First-principles data

formula	symmetry	system	theory	VBM depth below vacuum [eV]
ordered GaAs0.5P0.5	Cm	(010) surface plane, d_slab = 17.6 Å	DFT-LDA	5.23